Computed values

A15 AuTi$_{3}$, vanadium on the Au site, on 1 of 8 sublattice sites by DFT (PBEsol) -> density of states within about 0.4 eV of the Fermi energy 1.225 states/eV per atom